First-principles data

* added oxygen atom in amorphous TiSi, mean over cells, most stable site half filled in equilibrium with ideal triplet O2 gas: PBEsol on rescaled r2SCAN geometries (remark: not checked against measurements; a site's energy may be too low, if the glass itself settled; a most stable site has a host atom moved to another place, and a lower one may have been missed; a learned potential made the glass) gas pressure at 25 °C as log₁₀(p/bar) -123.1, gas pressure at 100 °C as log₁₀(p/bar) -96.5, gas pressure at 400 °C as log₁₀(p/bar) -49.3
* gaseous AsOBr2, name: dibromooxoarsenic: ωB97M-V//ωB97X-D3(BJ) (remark: not checked against measurements) AIE (cation rearranges) 8.90 eV, electron affinity at the fixed neutral geometry 3.66 eV, EA_adiab 4.23 eV, vertical detachment energy of the anion 4.55 eV
* wz-ZnO:Na,B with 4.17% Na and 4.17% B as percentages of all cation sites, stress-free, one quasi-random Zn44Na2B2O48 cell: r2SCAN (remark: not checked against measurements) ε_⊥^S (static, E ⊥ c) 9.15, ε_∥(0) for E ∥ c at fixed strain 9.63
* a shorted capacitor of wurtzite AlN (0001) between Pt(110) electrodes, 8 cation planes thick, fcc Pt strained to fit the film, abrupt single-domain model, at the interface that the polarization points away from: r2SCAN+rVV10 (remark: not checked against measurements; an electrode reconstructed) number of contacts per unit area between film N and electrode Pt atoms 12.0 per nm², d_min(N_film–Pt_electrode) 2.05 angstrom, mean separation of film N and electrode Pt atoms in contact across the interface 2.14 angstrom, number of contacts per unit area between film Al and electrode Pt atoms 12.0 per nm², d_min(Al_film–Pt_electrode) 2.58 angstrom, mean separation of film Al and electrode Pt atoms in contact across the interface 2.87 angstrom